According to DFT-PBEsol, PtNiGe2 [Pmn21] has a formation energy per atom of -0.4 eV atom⁻¹.
According to PW91, Cu3Rh [R-3m] has a density of states N(E) averaged over approximately E_F ± 0.2 eV of 0.690 states/eV per atom and an average Fermi velocity of 4.191 10⁵ m/s.
At the DFT-PBEsol level, cubic perovskite YAlO3 shows a formation energy per atom of -3.3 eV atom⁻¹. Experimentally, YAlO3 (perovskite, Pnma) has a formation enthalpy of -1813.4 kJ/mol, or -3.7589 eV/atom (298 K).
At the DFT-r2SCAN level, Ir2B3 [C2/m] (+1.5% [001] uniaxial strain) shows a calculated band gap of 0.0 eV.